With r2SCAN+rVV10, we obtain for the reaction S(g) → S(surface) on bare buckled-dimer Ge(100), p(2×2) cell, following sulfur adsorption to 0.8 × 10¹⁴ cm⁻² (1.28 nm² supercell) (remark: this method missed its lab check on metals) a mean differential reaction energy over the range from zero to this coverage of -4.07 eV.
Calculations on the reaction 1/2 F2(g) → F(surface) on W(100) + 30.0 F/nm² (adsorbed on the bare surface) (0.80 nm² supercell) with RPBE//r2SCAN+rVV10 (remark: r2SCAN+rVV10 missed its lab check; a rebuilt layer, which a real surface needn't reach; r2SCAN+rVV10's magnetism here may be an artefact) yield a mean differential reaction energy over the range from zero to this coverage of -3.28 eV and a mean energy of reaction for raising the coverage from 20.0 per nm² to this value of -2.84 eV.
With RPBE//r2SCAN+rVV10, we obtain for the reaction 1/2 F2(g) → F(surface) on Ir(100) + 3.4 F/nm² (adsorbed on the bare surface) (1.18 nm² supercell) (remark: r2SCAN+rVV10 missed its lab check) a mean differential reaction energy over the range from zero to this coverage of -2.38 eV and a mean energy of reaction for raising the coverage from 0.9 per nm² to this value of -2.39 eV.
With HSE06//r2SCAN+rVV10, we obtain for the reaction N(surface) + 3/2 F2(g) → 3 F(surface) + 1/2 N2(g) on AlN(0001), with three F for every four top Al atoms, after replacing 6.0 N per nm² by 3 F each (1.00 nm² cell) (remark: not checked against measurements; a rebuilt layer, which a real surface needn't reach; the polar slab has an unscreened field) a mean differential reaction energy over the range from zero to this coverage of -11.50 eV.
Calculations on the reaction HCl(g) → HCl(surface, split or whole) on diamond(111), with one H on each top C atom, after adsorbing 1.1 HCl per nm² (0.88 nm² supercell) with HSE06//r2SCAN+rVV10 (remark: r2SCAN+rVV10 missed its lab check on metals; a rebuilt layer, which a real surface needn't reach) yield a mean differential reaction energy over the range from zero to this coverage of 3.17 eV.
With RPBE//r2SCAN+rVV10, we obtain for the reaction O(surface) + H2S(g) → S(surface) + H2O(g) on pristine m-WO3(001) after substitution of S for 0.9 O/nm² (1.08 nm² supercell) (remark: not checked against measurements) a mean differential reaction energy over the range from zero to this coverage of 0.20 eV.
Calculations on the reaction O(surface) + 2 HF(g) → 2 F(surface) + H2O(g) on fluorinated hexagonal La2O3(0001) model with F, restructured, after 1.7 O per nm² were each replaced by 2 F (1.20 nm² supercell) with r2SCAN+rVV10 (remark: not checked against measurements) yield a mean differential reaction energy over the range from zero to this coverage of -2.18 eV and a mean energy of reaction for raising the coverage from 0.8 per nm² to this value of -2.41 eV.
With r2SCAN+rVV10, we obtain for the reaction HF(g) → HF(surface, split or whole) on GaN(0001):F (3 F per 4 top Ga) + 1.0 HF nm⁻² (1.05 nm² supercell) (remark: not checked against measurements; the polar slab has an unscreened field) a mean differential reaction energy over the range from zero to this coverage of -1.32 eV.
With rev-vdW-DF2//r2SCAN+rVV10, we obtain for the reaction H2O(g) → O(surface) + H2(g) on Ta(110) + 26.1 O/nm² (adsorbed on the bare surface) (0.92 nm² supercell) (remark: r2SCAN+rVV10 missed its lab check; a rebuilt layer, which a real surface needn't reach) a mean differential reaction energy over the range from zero to this coverage of -1.97 eV.
With rev-vdW-DF2//r2SCAN+rVV10, we obtain for the reaction 1/2 F2(g) → F(surface) on initially bare Ag(111), after adsorbing 20.8 F per nm² (0.86 nm² cell) (remark: r2SCAN+rVV10 missed its lab check; a rebuilt layer, which a real surface needn't reach) a mean differential reaction energy over the range from zero to this coverage of -2.23 eV and a mean energy of reaction for raising the coverage from 13.9 per nm² to this value of -2.27 eV.
With RPBE//r2SCAN+rVV10, we obtain for the reaction 1/2 Br2(g) → Br(surface) on Si(111) slab with Br surface coverage of 3.9 atoms per square nanometre, built from the bare (2×2) surface with adatoms and rest atoms (1.53 nm² supercell) (remark: r2SCAN+rVV10 missed its lab check on metals) a mean differential reaction energy over the range from zero to this coverage of -1.99 eV and a mean energy of reaction for raising the coverage from 2.6 per nm² to this value of -2.04 eV.
With rev-vdW-DF2//r2SCAN+rVV10, we obtain for the reaction HCl(g) → Cl(surface) + 1/2 H2(g) on initially bare Rh(100), after adsorbing 20.9 Cl per nm² (1.15 nm² cell) (remark: r2SCAN+rVV10 missed its lab check; a rebuilt layer, which a real surface needn't reach; r2SCAN+rVV10's magnetism here may be an artefact) a mean differential reaction energy over the range from zero to this coverage of -0.32 eV.
Calculations on the reaction F(g) → F(surface) on rearranged bare-surface C54-TiSi2(001) with 0.6 F atoms per nm² adsorbed (1.57 nm² supercell) with rev-vdW-DF2//r2SCAN+rVV10 (remark: not checked against measurements; a rebuilt layer, which a real surface needn't reach) yield a mean differential reaction energy over the range from zero to this coverage of -5.58 eV.
With rev-vdW-DF2//r2SCAN+rVV10, we obtain for the reaction O(surface) + 2 HF(g) → 2 F(surface) + H2O(g) on rearranged configuration of F-bearing a-Al2O3 after F-for-O substitution (5.4 O nm⁻², 2 F per O) (1.11 nm² supercell) (remark: not checked against measurements; a rebuilt layer, which a real surface needn't reach; one patch of a glass that a learned potential made) a mean energy of reaction for raising the coverage from 3.6 per nm² to this value of -1.57 eV.
With r2SCAN+rVV10, we obtain for the reaction NH3(g) → N(surface) + 3/2 H2(g) on initially bare Ru(10-10), after adsorbing 2.2 N per nm² (0.92 nm² cell) (remark: this method missed its lab check; r2SCAN+rVV10's magnetism here may be an artefact) a mean differential reaction energy over the range from zero to this coverage of 0.20 eV.
Calculations on the reaction HF(g) → HF(surface, split or whole) on tetragonal SrTiO3(001) (SrO termination), clean at the outset, carrying 14.9 adsorbed HF per nm² (1.21 nm² supercell) with HSE06//r2SCAN+rVV10 (remark: not checked against measurements; a rebuilt layer, which a real surface needn't reach) yield a mean differential reaction energy over the range from zero to this coverage of -1.50 eV and a mean energy of reaction for raising the coverage from 9.9 per nm² to this value of -1.33 eV.